First-principles data

hydroxylated (111)-oriented slab of bixbyite In2O3 with 3.4 bridged OH groups per nm², surface In atom (bonded to 5 O, and to O of the adsorbate; 1.7 Å below the adsorbate-free surface's top heavy atom; one of 2 alike) beside the adsorbed product of the step O-H* + MoO2Cl2 → O-MoO2Cl* + HCl, coverage 0.56 per nm²
functional: PBEsol ΔSCF on r²SCAN+rVV10 geometries
remark: its lab check passed, but had no case like this; its calibration, in a metal, may not carry over; the product may have lower forms
core-level In 3d5/2 binding energy (from the vacuum level of the adsorbate-free surface, calibrated to one measured line): 448.49 eV

single Ni atom on free-standing ML 1H-NbS2 with one empty S column
functional: RPBE on rev-vdW-DF2 geometries
remark: the same calculation in r2SCAN+rVV10 missed its lab check
binding energy (at its deepest site, against the free atom, positive if bound): 4.06 eV
energy relative to the free atom (at the transition state for passing through): -2.88 eV
energy relative to an adatom on the pristine sheet (at its deepest site): -0.34 eV
energy relative to an adatom on the pristine sheet (at the transition state for passing through): 0.84 eV

low-density amorphous InGaZnO4 (5.53 g/cm³), In atom (with a share of the trapped electrons; neighbours O at 2.13, 2.17, 2.21 and 2.27 Å; nearest metal In at 2.76 Å; 2.05 Å from the defect) at an O vacancy (charge 0; the missing O was bonded to 4 In; nearest metals In at 2.0 Å, In at 2.1 Å, In at 2.5 Å, In at 2.5 Å and Ga at 3.5 Å)
functional: r2SCAN
remark: not checked against measurements; a learned potential made the glass; with the core hole its sign may differ
initial-state In 1s binding-energy shift (relative to its element's mean in the defect-free film): 0.60 eV
initial-state In 1s binding-energy shift (relative to the same atom without the defect): 0.18 eV

clean W(110) surface, C atom (in C5H5; bonded to H and 2 C, and to 2 W of the surface) of the adsorbed product of the step RuCp2 → Ru(C5H5)* + C5H5*, coverage 0.88 per nm²
functional: r²SCAN+rVV10
remark: the product may have lower forms
bond length C-H: 1.08 Å
shortest bond length C-C: 1.47 Å
longest bond length C-C: 1.48 Å
shortest bond length C-W (to the surface): 2.44 Å
longest bond length C-W (to the surface): 2.51 Å
height above the adsorbate-free surface's top heavy atom: 2.1 Å

bare Ag(111), ordered monolayer of the phosphonic acid C12H27O3P (R-PO(OH)2 → RPO3H* + ½ H2, R = dodecyl), 3.97 molecules per nm², 2 per cell
functional: rev-vdW-DF2
remark: not checked against measurements
reaction energy per molecule (from the uncoated surface and the gas, negative if favourable): -1.99 eV
reaction energy per area (from the uncoated surface and the gas, negative if favourable): -7.9 eV/nm²
work function of the uncoated surface: 4.80 eV

Ti(NH)I4*-to-Ti(HI)NI3* step over the N/Ti-terminated TiN(100) facet
functional: optB88-vdW//rev-vdW-DF2
remark: the same calculation in rev-vdW-DF2 missed its lab check; a much lower path may exist; only an estimate, as no saddle converged
activation barrier from the adsorbed reactant: 4.29 eV

bare amorphous Al2O3, methoxo(methyl)bis(methylcyclopentadienyl)hafnium adsorbed, 1.11 nm² cell
functional: r²SCAN+rVV10
remark: one patch of a glass that a learned potential made; the adsorbed molecule has a nearly broken bond
molecular adsorption energy (negative if bound): -2.82 eV

AlH2⁻ formation through loss of neutral NH3 in DEA to gaseous AlH2(NH3)
functional: ωB97M-V//ωB97X-D3(BJ)
remark: not checked against measurements
thermochemical threshold energy at 0 K: -0.19 eV

gaseous PbF⁺, singlet, cation of: lead monofluoride
functional: ωB97X-D3(BJ)
zero-point energy: 0.039 eV
harmonic wavenumber: 633 cm-1

the reaction MoF3* → MoF2* + F* on Mo(321)
functional: optB88-vdW//rev-vdW-DF2
remark: this method puts whole depositions too far uphill
reaction energy (each species adsorbed separately): -0.69 eV

rock salt Al0.67Sc0.33N with Mg on 2.08% of the cation sites and Ti on 2.08% of the cation sites, stress-free, one quasi-random Al30Sc16TiMgN48 cell
functional: HSE06 on r²SCAN+rVV10 geometries
remark: this method missed its lab check
calculated band gap (counting any defect levels): 2.21 eV

a-In-Ga-O (cation ratio In:Ga = 1:2), In atom (bonded to 5 O; 3.56 Å from the defect) at an O vacancy holding two H (charge 0; as two H on metals; the missing O was bonded to 4 Ga; nearest metals Ga at 1.6 Å, Ga at 2.1 Å, Ga at 2.3 Å, Ga at 2.3 Å and Ga at 3.2 Å)
functional: LAK on r²SCAN geometries
remark: such values missed their lab check, which had only other elements; a learned potential made the glass
quadrupole coupling C_Q of ¹¹⁵In: -264 MHz

first intermediate in the aqueous cleavage of the Si-Si bond of SiH2(OH)-Si(SiH3)(GeH3)2 (a cluster model of SiGe) by HF2⁻, 3 further explicit waters, etchant at 1 mol/L, associative path; at this point: adduct
functional: B3LYP-D4/C-PCM
Si-Si distance (bond to the leaving group): 2.369 Å
Si-F distance (new bond): 1.837 Å
angle between the new bond and the bond to the leaving group: 89 degrees

SiO2 (amorphous, dried, strained and exposed Si, free OH: 1.4/nm²), C atom (bonded to 3 H and C) of intact adsorbed butanal, coverage 0.69 per nm²
functional: r²SCAN ΔSCF on r²SCAN+rVV10 geometries
remark: not checked against measurements; one small patch, and a learned potential made the glass; the surface is metastable, as it has a lower form; at best metastable, as a reacted form is lower
core-level C 1s binding-energy shift (relative to C bonded to 3 H and C in gaseous butanal): 0.37 eV
initial-state part of the C 1s shift (relative to C bonded to 3 H and C in gaseous butanal): 1.14 eV
final-state (screening) part of the C 1s shift (relative to C bonded to 3 H and C in gaseous butanal): -0.77 eV

a-In-Zn-O (cation ratio In:Zn = 1:2), O atom (bonded to 1 In and 3 Zn; 3.17 Å from the defect) at interstitial H (charge +1; as a hydroxyl; nearest metals Zn at 2.5 Å, In at 2.5 Å, In at 2.7 Å, In at 2.7 Å and In at 2.8 Å)
functional: LAK on r²SCAN geometries
remark: such values missed their lab check; a learned potential made the glass
quadrupole coupling C_Q of ¹⁷O: 1.84 MHz

zincite (zinc oxide), S incorporated on the O sublattice (S_O), neutral, 1e20 defects/cm³
functional: HSE06 (partly with r²SCAN force constants) + T-matrix and Boltzmann transport
remark: the same calculation in r2SCAN missed its lab check; the longest shear waves are probably too slow
mean phonon-defect scattering rate from the force-constant change alone (0.5 THz): 0.0065 ns⁻¹
mean phonon-defect scattering rate from the force-constant change alone (1 THz): 0.095 ns⁻¹

reaction AlH2(Cp)* → AlH(Cp)* + H* on Al/Co-terminated CoAl(110)
functional: r²SCAN+rVV10//rev-vdW-DF2
remark: this method puts whole depositions too far uphill; the slab's lower magnetic state isn't used
reaction energy (each species adsorbed separately): -0.09 eV

4H-silicon carbide in P63mc, Si vacancy (V_Si), 4H polytype, charge -1, spin 3/2, on the hexagonal site of Si, about C3v symmetry, nucleus: C with 4 Si at 1.88 to 1.91 Å, 2.96 Å from the atom with the most spin, mean of 3 alike
functional: r²SCAN on HSE06 geometries
remark: in a test radical the isotropic part was over 25% off the all-electron value
isotropic ¹³C hyperfine coupling a: 5.90 MHz
axial ¹³C hyperfine coupling b (A∥ = a + 2b): 1.21 MHz

β-Si3N4(0001) with 6.0 OH and 6.0 NH per nm², bis(tert-butylimido)bis(dimethylamido)molybdenum adsorbed, 1.50 nm² cell
functional: r²SCAN+rVV10
remark: not checked against measurements; the slab has a lower form
molecular adsorption energy (negative if bound): -1.11 eV

near-interface O vacancy in Al2O3/Al0.25Ga0.75N(0001), 2.7 Å into the amorphous Al2O3 from interface 1, the Ga face, (0001), of Al0.25Ga0.75N against Al2O3, at a site bonded to 4 Al
functional: TASK
remark: one site in one model; includes a wider rearrangement of the stack; not converged with the cell's size; a lower structure may be missing; the same calculation in HSE06 missed its lab check
effective correlation energy U (charge +1): -1.34 eV

pair of neutral Si and Ti atoms in vacuum, lowest electronic state found, relative to the separate atoms
functional: scalar-relativistic MP2
remark: not checked against measurements
interaction energy (1.1 Å apart): 43.12 eV
interaction energy (1.2 Å apart): 27.18 eV
interaction energy (1.3 Å apart): 17.01 eV
interaction energy (1.4 Å apart): 10.99 eV
interaction energy (1.5 Å apart): 6.609 eV
interaction energy (1.6 Å apart): 3.070 eV

La-doped HfO2/SiO2 gate stack on Si(001), O atom (bonded to 2 Si at 1.64 Å with an angle of 136°; 3.5 Å from the defect's centre; 0.9 Å into the amorphous SiO2 from the Si/SiO2 interface at the channel's lower face) at a Si dangling bond (backed by three Si) (charge +1; 0.9 Å into the Si from the Si/SiO2 interface at the channel's lower face) in a stack
functional: HSE06
remark: one small model of the interface
intrinsic-atomic-orbital (IAO) charge of O (ground state): -0.89 e

beta-gallium oxide in C2/m, N in an interstitial position (N_i), net spin 2 μB at charge +1 and 1 μB at charge 0, in a metastable form at charge +1
functional: DD-r²SCAN
remark: the host also self-traps holes; such values missed their lab check
emission width at 0 K (hole capture at charge 0): 0.60 eV

Sc3Ni2Si3 in Cmcm, r2SCAN structure, axes a < b < c
functional: HSE06 + Boltzmann transport with a constant relaxation time
remark: the same calculation in r2SCAN missed its lab check on Hall coefficients for a constant mean free path
ordinary weak-field Hall coefficient at 295 K (negative if electron-like) (field along a): -7.00 ×10⁻¹⁰ m³/C
ordinary weak-field Hall coefficient at 295 K (negative if electron-like) (field along b): 4.98 ×10⁻¹⁰ m³/C
ordinary weak-field Hall coefficient at 295 K (negative if electron-like) (field along c): 10.3 ×10⁻¹⁰ m³/C
ordinary weak-field Hall coefficient at 295 K (negative if electron-like) (averaged over directions): 2.76 ×10⁻¹⁰ m³/C